r2SCAN run on palladium(II) metaarsenate [P-31m, no. 162] finished: modulus of rigidity (G) = 86 GPa, Young's modulus (Y) = 220 GPa
r2SCAN run on Hf₃NiCu₂Al₃ [P-62m, no. 189] finished: modulus of rigidity (G) = 84 GPa, Young's modulus (Y) = 211 GPa
r²SCAN+rVV10 run on CsAg₂BaTe₄ [I4mm, no. 107], no spin finished: mean atomic volume = 33.1 Å³/atom
PBE0 run on NaLuHgF₆ [P-3, no. 147] finished: mean atomic volume = 12.3 Å³/atom
r2SCAN run on TaWRe [P4mm, no. 99] finished: density = 18.94 g/cc, energy relative to competing phases = 23 meV per atom, cohesive energy of the solid = 8.14 eV/atom, electronic DOS g(EF) = 0.41 per eV per atom
r2SCAN run on BaCa₂BN₃ [P4/mmm, no. 123] finished: total magnetic moment per atom = 0.00 μB per atom
r²SCAN+rVV10 run on MnUF6 [R-3] finished: mean atomic volume = 15.2 Å³/atom
r2SCAN run on GdMgPd₂ [Fm-3m, no. 225] finished: ΔEf = -0.73 eV/atom
r2SCAN run on NaNbWO₆ [R3, no. 146] finished: total magnetic moment per atom = 0.00 μB per atom
HSE06 run on NaLiLu₂O₄ [R-3m, no. 166] finished: mean atomic volume = 12.4 Å³/atom
G0W0 with the Bethe-Salpeter equation (from r²SCAN) run on anhydrous calcium sulfate [Cmce, no. 64] finished: lowest direct exciton energy (G0W0+BSE) = 9.00 eV, calculated binding energy of the exciton associated with the optical gap = 1.07 eV
HSE06 run on Er₃Au₃Sb₄ [I-43d, no. 220] (remark: 4f levels left out) finished: calculated minimum direct energy gap = 1.15 eV